Formula & Space group & Theory & Calculated bandgap [eV] \\
\hline
Bi24 O41 Ta2 & P222 & HSE06 & 2.68 \\
Si1 Te4 Zr1 & Cmc2$_{1}$ & HSE06 & 0.72 \\